DFT results

Hf3GaSi2 (Cmcm)
functional: DFT (r2SCAN)
ρ: 10.53 g/cm3
ΔE vs. competing phases: -2 meV atom⁻¹
E_coh per atom: 6.00 eV atom⁻¹
density of states at the Fermi energy: 0.40 per eV per atom

Ir3O7 (P21/c)
functional: DFT (r2SCAN)
G-modulus: 90 GPa
elastic modulus (E): 236 GPa

EuYRh₆B₄ (Pmmm)
functional: DFT (r2SCAN)
remark: the magnetic order is undecided
net spin moment: 0.00 μB per atom

Sr₃RhPt₂Sn₃ (P6̄2m), (303̄1) slab
functional: DFT (r2SCAN)
surface energy: 0.85 J m⁻²

Mg₅InRhSn₁₁O₃₀ (Cm), (130) slab
functional: DFT (r2SCAN)
surface energy: 0.91 J m⁻²

Sc3NbN4 (P63/mmc)
functional: DFT (r2SCAN)
net spin moment: 0.00 μB per atom

Pb₃Ru₄O₁₃ (Pmma), neutral missing O atom, O-rich
functional: DFT (r2SCAN)
defect formation energy: 1.65 eV

Hg₄SeS₃ (Pmn2₁), (100) slab
functional: r2SCAN+rVV10
surface energy: 0.28 J m⁻²

BaCu₃Al₂ (Cmmm), (110) slab
functional: DFT (r2SCAN)
surface energy: 0.83 J m⁻²

TlCuMgCdS4 (I-4)
functional: r2SCAN+rVV10
G-modulus: 20 GPa
elastic modulus (E): 54 GPa

CaSiP₂ (I4̄2d)
functional: hybrid DFT (HSE06)
calculated min. direct gap: 2.27 eV

BiAlF₆ (R3̄)
functional: hybrid DFT (HSE06)
calculated VBM–CBM gap: 7.07 eV

NiGe₂ (Cmcm)
functional: DFT (r2SCAN)
ρ: 6.36 g/cm3
ΔE vs. competing phases: 250 meV atom⁻¹
E_coh per atom: 4.06 eV atom⁻¹
density of states at the Fermi energy: 0.41 per eV per atom

V2W2MoO14 (P1), (001) surface
functional: r2SCAN+rVV10
ionization energy (IE) calculated with a semilocal XC functional: 9.05 eV
E_vac − E_CBM (semilocal DFT): 7.01 eV

Mn13Ge2I24 (P-3)
functional: r2SCAN+U+rVV10
remark: the magnetic order is undecided
net spin moment: 1.51 μB per atom

Zr₂PbN (P6₃/mmc), (0001) slab
functional: DFT (r2SCAN)
surface energy: 1.24 J m⁻²

Ti₁₆Ni₄₈C (Fm3̄m), non-spin-polarized
functional: DFT (r2SCAN)
formation energy from the elements: -0.40 eV atom⁻¹

K₈FeSb₇S₁₆ (C2), (110) slab, slab: large
functional: the study of adsorption in HSE06+D4 (starting from r2SCAN+rVV10's structures)
remark: on one of two sides that nearly tie
HSE06+D4 adsorption energy of hydrogen: -0.31 eV

Bi2SbTe3 (P-3m1)
functional: r2SCAN+rVV10
bulk modulus K: 32 GPa

BaTiO3 (P63/mmc), (11-20) surface
functional: DFT (r2SCAN)
surface energy: 0.93 J m⁻²

FeTiTaO₆ (Fdd2)
functional: r2SCAN+U
G-modulus: 56 GPa
elastic modulus (E): 154 GPa

AlSiCN (Pmn21)
functional: DFT (r2SCAN)
net spin moment: 0.00 μB per atom

Ca3Al3NbSi2O14 (P321), (20-21) surface
functional: DFT (r2SCAN)
surface energy: 1.32 J m⁻²

La₄Si₃ (I4̄3d), (211) slab
functional: r2SCAN+rVV10
surface energy: 1.15 J m⁻²